Formula	Space group	Method	Birefringence Δn calculated with HSE06	Refractive index from the HSE06 hybrid functional
Rb2ZnI4	P21/m	HSE06, on the structure from r2SCAN+rVV10, of the electrons alone, at long wavelengths	0.022	1.786
K2Mg(SeO3)2	R-3m	HSE06, on the structure from r2SCAN, of the electrons alone, at long wavelengths	0.142	1.669
monoclinic LiAuF<sub>4</sub>	C2/m, no. 12	HSE06, on the structure from r2SCAN, of the electrons alone, at long wavelengths	0.201	1.564
BeSiSb2	P-4m2	HSE06, on the structure from r2SCAN, of the electrons alone, at long wavelengths	0.044	3.446
Sc2CO	R-3m	HSE06, on the structure from r2SCAN, of the electrons alone, at long wavelengths	0.128	2.507
orthorhombic RbCaLu(CN<sub>2</sub>)F<sub>4</sub>	Pnma, no. 62	HSE06, on the structure from r2SCAN, of the electrons alone, at long wavelengths	0.226	1.536
triclinic Zn<sub>2</sub>(HPO<sub>3</sub>)<sub>2</sub>·5H<sub>2</sub>O	P-1, no. 2	HSE06, on the structure from r2SCAN, of the electrons alone, at long wavelengths	0.020	1.511